{"compound": "gaseous NiI", "system": "name: nickel monoiodide", "method": "r2SCAN-D4//ωB97X-D3(BJ)", "remark": "not checked against measurements; the double hybrid and the other functionals disagree; includes a large, rough spin-orbit shift", "VIE [eV]": 8.12}
{"compound": "amorphous InGaZnO4", "system": "O atom (bonded to 2 In, 1 Ga and 1 Zn; 3.19 Å from the defect) at an O vacancy holding two H (charge 0; as two H on metals; the missing O was bonded to 3 In and 1 Zn; nearest metals In at 2.1 Å, In at 2.3 Å, Zn at 2.3 Å, In at 2.4 Å and Zn at 2.9 Å)", "method": "r²SCAN", "remark": "such values missed their lab check; a learned potential made the glass; includes a lasting rearrangement of the glass", "oxygen-17 quadrupolar coupling C_Q [MHz]": -2.74, "EFG asymmetry parameter η": 0.62}
{"compound": "the gas-phase dissociation CF3CH2CH3 → CF3CH2CH2 + H", "system": "parent molecule: 1,1,1-trifluoropropane", "method": "PBE0-D3(BJ)//ωB97X-D3(BJ)", "remark": "not checked against measurements", "bond strength (BDE, 0 K) [eV]": 4.20}
{"compound": "Lu5Ge3C", "space_group": "#193", "system": "r2SCAN structure", "method": "LAK + Boltzmann transport with a constant mean free path", "remark": "not checked against measurements", "transverse ordinary magnetoresistance Δρ/ρ_0 (three-axis mean, B × mean free path = 100 T·nm) [%]": 3.0, "transverse ordinary magnetoresistance Δρ/ρ_0 (three-axis mean, B × mean free path = 1000 T·nm) [%]": 65, "orbital LMR at B × MFP = 100 T nm (mean of three axes) [%]": 1.5, "orbital LMR at B × MFP = 1000 T nm (mean of three axes) [%]": 22}
{"compound": "gaseous SnMe3(NH2)⁻", "system": "doublet, anion of: amidotrimethyltin", "method": "ωB97X-D3(BJ)", "remark": "the ion is at best metastable", "Hirshfeld charge of the tin atom [e]": 0.20, "least positive Hirshfeld charge on one methyl ligand [e]": -0.31, "most positive sum of stockholder (Hirshfeld) atomic charges over one methyl ligand [e]": -0.26, "net Hirshfeld charge on the amido (NH2) group [e]": -0.37, "Hirshfeld spin density on Sn": 0.49, "lowest net spin N_α − N_β on one Me ligand (Hirshfeld partitioning)": 0.01}
{"compound": "gas-phase abstraction Ir(EtCp)(chd) + CH3 → Ir(cyclo[C(CHCH3)CHCHCHCH])(chd) + CH4", "system": "chd: 1,3-cyclohexadiene", "method": "transition-state theory with Eckart tunneling on r2SCAN-D4//ωB97X-D3(BJ)", "remark": "not checked against measurements", "log10 of the bimolecular rate constant in cm³/(molecule·s) at 100 °C (high-pressure limit)": -15.8, "log10 of the bimolecular rate constant in cm³/(molecule·s) at 200 °C (high-pressure limit)": -15.4, "log10 of the bimolecular rate constant in cm³/(molecule·s) at 300 °C (high-pressure limit)": -15.0, "log10 of the bimolecular rate constant in cm³/(molecule·s) at 400 °C (high-pressure limit)": -14.7}
{"compound": "a free-standing (001) film of 6 cation layers cut from monoclinic (P21/c) HfO2", "system": "2×1 cell, bare, doped with 1 Si for Hf per 53 Å² cell, dopants in the second cation layer", "method": "one-shot HSE06 on r2SCAN+rVV10 orbitals and geometries", "remark": "not checked against measurements", "ΔE_sol (reactant α-cristobalite, product m-HfO2) [eV per Si]": 1.298}
{"compound": "gas-phase DEA reaction AlH2(NiPr2) + e⁻ → AlH(NiPr2)⁻ + H", "method": "ωB97M-V//ωB97X-D3(BJ)", "remark": "not checked against measurements", "thermochemical reaction threshold ΔE(0 K) [eV]": 2.52}